Calculations on a free-standing (011) film of 8 cation layers cut from polar orthorhombic (Pca21) HfO2 (polar axis c, at -3% biaxial strain, bare) with r²SCAN+rVV10 (remark: not checked against measurements; includes the effect of the field from its faces' net charge; it may have no barrier to the lower form; only metastable) yield an excess stress per face along the cell's 5.07 Å edge (positive if tensile) of 0.64 N/m, an excess stress per face perpendicular to the cell's 5.07 Å edge (positive if tensile) of 5.50 N/m and a magnitude of the shear excess stress per face along the cell's 5.07 Å edge of 0.85 N/m.